Compound & Space group & Case & Theory & Remark & Mean Fermi velocity [10⁵ m/s] \\
\hline
In2SnPb & I-4m2 & +2% axial strain along [010] at fixed cross-section & DFT (LDA) & doubtful & 10.01 \\
ScO & P63/mmc & - & MS-B86bl & doubtful & 3.693 \\